DFT results

[r2SCAN + SOC] NaSrBiCl6 [P-31c]: VB spin splitting = 0.00 meV, coefficient α of the SOC-induced valence-band spin splitting = 0.00 eV Å, conduction band spin-splitting energy = 0.00 meV, spin-splitting strength α in the conduction band = 0.00 eV Å
[r2SCAN + SOC] Hf₃O₈Si [P4̄3m, No. 215]: VB spin splitting = 0.00 meV, conduction band spin-splitting energy = 7 meV
[r2SCAN + SOC] BrClHNa₃ [P2₁/m, No. 11]: VB spin splitting = 0.00 meV, coefficient α of the SOC-induced valence-band spin splitting = 0.00 eV Å, conduction band spin-splitting energy = 0.00 meV, spin-splitting strength α in the conduction band = 0.00 eV Å
[r2SCAN + SOC] AcCoO₆Se [P312, No. 149]: VB spin splitting = 62 meV, conduction band spin-splitting energy = 26 meV